Relaxed structures from a DFT study of the gas-phase protolysis SiF4 + (CH3)3CNH2 → SiF3NHC(CH3)3 + HF

They can include metastable forms and fragments. Learned potentials proposed many of the starting structures.

A free molecule (4 C, 3 F, 10 H, 1 N and 1 Si atoms, singlet), relaxed in ωB97X-D3(BJ):
19
pbc="F F F"
C -1.149 -0.611 0.708
H -0.99 -1.65 0.376
H -0.904 -0.544 1.778
H -2.219 -0.389 0.582
C -0.308 0.373 -0.111
C -0.553 1.804 0.379
H -1.607 2.091 0.237
H -0.305 1.894 1.448
H 0.07 2.52 -0.181
C -0.658 0.251 -1.601
H -0.474 -0.775 -1.956
H -0.04 0.938 -2.202
H -1.716 0.5 -1.781
N 1.119 0.054 0.089
H 1.749 0.75 -0.284
Si 1.798 -1.414 0.517
F 1.489 -1.866 2.004
F 3.37 -1.283 0.373
F 1.33 -2.642 -0.374

The reactants' complex (4 C, 4 F, 11 H, 1 N and 1 Si atoms, singlet), relaxed in ωB97X-D3(BJ):
21
pbc="F F F"
F 1.049 3.505 -1.764
Si 0.87 2.201 -0.833
F -0.732 2.231 -0.809
F 1.65 1.187 -1.803
F 1.675 2.776 0.437
C 0.316 -1.802 1.046
H 0.427 -1.544 2.112
H 1.299 -2.116 0.66
H -0.363 -2.665 0.977
C -0.24 -0.618 0.245
C -1.603 -0.205 0.805
H -2.022 0.646 0.252
H -2.303 -1.051 0.731
H -1.525 0.071 1.87
C -0.344 -0.984 -1.236
H -0.768 -0.158 -1.824
H -1.001 -1.86 -1.349
H 0.641 -1.236 -1.657
N 0.711 0.537 0.41
H 1.662 0.173 0.379
H 0.601 0.911 1.35
